Simulation summary

HSE06 run on V6CuAu (space group Pm-3) finished: computed VBM–CBM gap = 0.00 eV
DD-RSH-CAM run on LT-ZrMo₂O₈, -1% uniaxial strain along [001] finished: computed VBM–CBM gap = 6.40 eV
PBEsol run on inverse Heusler Mn₂RuSn (space group F-43m) (remark: doubtful: the cells may be in different spin or electronic states, so their differences needn't come from the stated change) finished: volume per atom = 14.5 Å3/atom
vdW-DF-cx run on titanium molybdenum aluminum nitride (Ti₂MoAlN₂) (space group Imm2), at 16 GPa finished: volume per atom = 11.1 Å3/atom
r2SCAN run on TaNb2P3 (space group I41md) finished: ΔH_f = -1.08 eV/atom
LDA run on ordered Mg₀.₅Zn₀.₅O (space group P-6m2) finished: volume per atom = 10.8 Å3/atom
HSE06 run on ordered Mg₀.₄Cd₀.₄Hg₀.₂Se₀.₂Te₀.₈ (space group Cm) finished: computed VBM–CBM gap = 1.61 eV
PET-OMAD-S (machine-learned potential) run on Al₃PAsSb (space group Cm) finished: ΔH_f = -0.35 eV/atom
HSE06 run on ordered MgSe₀.₅Te₀.₅ (space group I-42d), +1.5% biaxial strain in the (100) plane, other dimensions held finished: computed minimum direct energy gap = 3.091 eV
r2SCAN run on Ga5Sb3Se3 (space group Pmm2) (remark: without LO-TO splitting) finished: highest optical phonon frequency at Γ = 276 cm^-1
PBEsol run on Mo-Nb-W compound Mo₈NbW (space group P-1), on the lattice of Mo8CrW finished: electronic density of states near the Fermi level (within about 0.2 eV) = 0.528 states/eV per atom
PBEsol run on ordered Sn₀.₇₅Ge₀.₂₅O₂ (space group P-4m2), +2% biaxial strain in the (110) plane, other dimensions held (remark: doubtful) finished: static ε_r = 31.5
HSE06 run on indium aluminum oxide (InAlO₃) (space group Pmn2₁) finished: computed VBM–CBM gap = 3.17 eV
r2SCAN run on BeZnSe2 (space group P-4m2), -2% uniaxial strain along [001] finished: lattice constant a = 3.841 angstrom, lattice parameter c = 5.357 angstrom, density ρ = 4.883 g cm⁻³, mean NN distance = 2.305 angstrom, minimum first-shell distance around Zn = 2.421 angstrom, largest Zn–ligand distance in the first coordination shell = 2.421 angstrom
HSE12s run on ordered HfSnTe₂.₅S₁.₅ (space group P1) finished: computed VBM–CBM gap = 0.22 eV
optB86b-vdW run on Sc₃Rh₃Fe₂CoCd₃ (space group Imm2) (remark: doubtful: it includes the strain energy of another functional's geometry) finished: ΔH_f = -0.22 eV/atom
r2SCAN run on Sr-Zr-Rh compound SrZrRh₂ (space group P4/mmm) (remark: without LO-TO splitting) finished: highest optical phonon frequency at Γ = 206 cm^-1
LDA run on Ti₂Ge₃C₅ (space group R3m) finished: computed minimum direct energy gap = 1.389 eV
HSE06 run on Mg₂La₂CuAgP₄ (space group Cm) finished: ΔH_f = -1.05 eV/atom
r2SCAN run on Al₃PBi₂ (space group P3m1) (remark: metallic, and in good metals electrons carry most of the heat; the lattice part leaves out scattering by electrons, so may be too high) finished: minimum optical phonon frequency ω_min at the Γ point (imaginary modes negative) = 34.69 cm^-1, average lattice thermal conductivity at 300 K = 13.54 W/m-K, phonon thermal conductivity perpendicular to the c-axis at 300 K = 14.40 W/m-K, κ_L along the c axis at 300 K = 11.83 W/m-K, mean phonon thermal conductivity κ_ph at 300 K, excluding phonon-isotope scattering = 13.54 W/m-K
r2SCAN run on gallium aluminum phosphide (Ga₃Al₄P₇) (space group I-4m2), on the lattice of Ga3Al4As7 finished: computed minimum direct energy gap = 1.983 eV
PBEsol run on Nb-Mo compound NbMo₅ (space group P4/mmm) finished: volume per atom = 15.7 Å3/atom
PBEsol run on ordered Sc₀.₂₅In₀.₂₅Al₀.₅N (space group P-4m2), +1.2% biaxial strain in the (100) plane finished: minimum optical phonon frequency ω_min at the Γ point (imaginary modes negative) = 115.1 cm^-1, average lattice thermal conductivity at 300 K = 57.46 W/m-K, phonon thermal conductivity perpendicular to the c-axis at 300 K = 74.68 W/m-K, κ_L along the c axis at 300 K = 23.02 W/m-K, mean phonon thermal conductivity κ_ph at 300 K, excluding phonon-isotope scattering = 57.66 W/m-K
PET-OMat-S (machine-learned potential) run on Sc-Fe-Rh compound Sc₃FeRh₂ (space group P4/mmm) finished: arithmetic mean of the Voigt and Reuss shear moduli = 55.56 GPa, aggregate Young's modulus Y (VRH) = 145.1 GPa, C11 = 221.8 GPa, C12 = 72.69 GPa, C13 = 76.29 GPa, C33 = 224.4 GPa